AgLaF$_{4}$ (P4/mmm, #123) was studied in r2SCAN meta-GGA, where its bulk modulus B$_{0}$ equals 75 GPa.
Ru$_{2}$PtAl$_{3}$ (P4/mmm, #123) was studied in GGA-PBEsol, where its bulk modulus B$_{0}$ equals 215 GPa.
Within PET-MAD-S 1.6+D3(BJ) (machine-learned potential), HgAlSCl (P3m1) is found to have a bulk modulus B$_{0}$ of 23 GPa.
OsInOCl$_{4}$ (C2/m, #12) was studied in rVV10, where its bulk modulus B$_{0}$ equals 40 GPa.
Within GGA-PBEsol, ordered LaSb$_{0.2}$P$_{0.8}$ (Immm, #71) is found to have a bulk modulus B$_{0}$ of 72 GPa.
BaNiZn (P$\bar{6}$m2, #187) was studied in PET-OMat-S (machine-learned potential), where its bulk modulus B$_{0}$ equals 42 GPa.
Within GGA-PBEsol, ScHfN$_{2}$ (P6$_{3}$/mmc, #194) is found to have a bulk modulus B$_{0}$ of 236 GPa.
Within PET-MAD-S 1.6 (machine-learned potential), In$_{6}$AlN$_{7}$ (I$\bar{4}$m2, #119) is found to have a bulk modulus B$_{0}$ of 147 GPa.
Within DFT-LDA, Li2BaSrP2 (Imm2, orthorhombic) is found to have a bulk modulus B$_{0}$ of 49 GPa.
CdZn3S2Se2 (Amm2) was studied in GGA-PBEsol, where its bulk modulus B$_{0}$ equals 66 GPa.
Within SevenNet-l3i5 (machine-learned potential), Ti$_{2}$RhPtSi$_{2}$ (P$\bar{6}$m2, #187) (remark: doubtful: it relaxed to a cell whose proportions differ from the given one's by over 8%) is found to have a bulk modulus B$_{0}$ of 176 GPa.
In4As3P (Pm-3m) was studied in DFT-LDA, where its bulk modulus B$_{0}$ equals 78 GPa.
Within PET-OMat-S (machine-learned potential), Cu$_{2}$HfSe$_{3}$ (P2$_{1}$/m, #11) is found to have a bulk modulus B$_{0}$ of 42 GPa.
Within GGA-PBEsol, half-Heusler HfRhAs (F-43m) is found to have a bulk modulus B$_{0}$ of 167 GPa.
Within GGA-PBEsol, TaW$_{2}$B$_{6}$ (R$\bar{3}$m, #166) is found to have a bulk modulus B$_{0}$ of 323 GPa.
LaYPdGa (Amm2, #38) was studied in MACE-MPA-0 (machine-learned potential) (remark: doubtful: it relaxed to a cell whose proportions differ from the given one's by over 8%), where its bulk modulus B$_{0}$ equals 55 GPa.
Sr2MgLi (P4mm) was studied in PET-OMAD-S (machine-learned potential), where its bulk modulus B$_{0}$ equals 15 GPa.
Within MACE-MPA-0 (machine-learned potential), Mg3IrAu2 (P4/mmm) is found to have a bulk modulus B$_{0}$ of 94 GPa.
MgYPdAu (F$\bar{4}$3m, #216) was studied in PET-OMAD-S (machine-learned potential), where its bulk modulus B$_{0}$ equals 92 GPa.
Y$_{2}$IrGa$_{3}$ (Cm, #8) was studied in PET-OMAD-S (machine-learned potential), where its bulk modulus B$_{0}$ equals 95 GPa.
K$_{2}$CdFCl$_{3}$ (Immm, #71) was studied in SevenNet-l3i5 (machine-learned potential), where its bulk modulus B$_{0}$ equals 25 GPa.
AgCuAl2Se4 (I-4) was studied in PET-MAD-S 1.6+D3(BJ) (machine-learned potential), where its bulk modulus B$_{0}$ equals 64 GPa.
W3MoO8 (Pmm2) was studied in rVV10, where its bulk modulus B$_{0}$ equals 109 GPa.
GeSn$_{2}$Se$_{6}$ (C2/m, #12) was studied in rVV10, where its bulk modulus B$_{0}$ equals 35 GPa.